Simulation summary

formula & system & functional & remark & change in transition-state energy from the clean surface, with both energies relative to the gas [eV] \\
\hline
reaction Ru(cyclo[CH2CHCHCHCHCH])* → Ru* + cyclo[CH2CHCHCHCHCH]* on Ru(0001) precovered with 3.9 CO per nm² & supercell area of 1.02 nm² & rev-vdW-DF2 & this method missed its lab check on clean surfaces' barriers; the clean surface's value is doubtful; DFT didn't follow the whole path; it binds differently on the clean surface & 0.02 \\